First-principles data

Be₄PdZn in F4̄3m, #216 | DFT-LDA | average DOS within approximately ±0.4 eV of the Fermi level: 0.169 states/eV per atom
TiNi2Al in Fm-3m, neutral Ti vacancy, 32-atom cell | DFT (PBEsol) | average DOS within approximately ±0.4 eV of the Fermi level: 0.770 states/eV per atom
Si₃CSn₂ in Imm2, #44 | DFT (PBE) | average DOS within approximately ±0.4 eV of the Fermi level: 0.166 states/eV per atom
AgO in P42/mmc, N substituting for O, 6.25% N | DFT (PBE) | average DOS within approximately ±0.4 eV of the Fermi level: 0.471 states/eV per atom